Within HSE06, interstitial H near the interface of amorphous Al2O3 on amorphous SiO2 (4.9 Å into the amorphous Al2O3 from interface 2, bonded to 1 O at charge +1, bonded to 2 Al at charge -1) (remark: one site in one model; includes a wider rearrangement of the stack; not converged with the cell's size; this method missed its lab check) is found to have a transition level above valence band of amorphous Al2O3 (+1/-1) of 3.70 eV, a transition level below conduction band of amorphous Al2O3 (+1/-1) of 1.74 eV, a transition level above valence band of amorphous SiO2 (+1/-1) of 4.19 eV and a transition level below conduction band of amorphous SiO2 (+1/-1) of 3.29 eV.